[r2SCAN+rVV10] MgCdSnCl₆ (P3̄1c, No. 163): calculated E_g (direct) = 3.53 eV, calculated electronic band gap E_g with SOC included = 3.35 eV
[r2SCAN] Ac2BrF5 (Immm): calculated E_g (direct) = 6.07 eV, calculated electronic band gap E_g with SOC included = 5.98 eV
[HSE06] C9H8BrN3O (P-1): calculated E_g (direct) = 4.26 eV, calculated electronic band gap E_g with SOC included = 4.17 eV
[r2SCAN+rVV10] PaCl₄ (protactinium tetrachloride) (I4₁/a, No. 88): calculated E_g (direct) = 0.72 eV, calculated electronic band gap E_g with SOC included = 0.58 eV
[HSE06] C11H11NO3S (P-1): calculated E_g (direct) = 4.51 eV, calculated electronic band gap E_g with SOC included = 4.49 eV
[HSE06] orthorhombic niobium oxyphosphate: calculated E_g (direct) = 3.76 eV, calculated electronic band gap E_g with SOC included = 3.75 eV
[r2SCAN+rVV10] Cs₃Gd₂Br₉ (R3̄c, No. 167): calculated E_g (direct) = 3.49 eV
[r2SCAN+U] Ag₂CuF₄ (Cmmm, No. 65): calculated E_g (direct) = 0.21 eV